Computed values

PBEsol on HSE06 geometries predicts that a substitutional Li impurity at the Ga site next to a substitutional Al impurity at the Ga site (Li_Ga–Al_Ga) in GaN (charge 0, spin 1, about C1 symmetry, nucleus: Ga with 4 N at 1.93 to 1.95 Å, 1.95 Å from the atom with the most spin, the lower in isotropic coupling's size of 2 such) (remark: the isotropic part lacks core polarization) has an isotropic hyperfine parameter a(⁶⁹Ga) of -35.4 MHz and an anisotropic part (A∥ − a_iso)/2 of the ⁶⁹Ga hyperfine interaction of -1.01 MHz.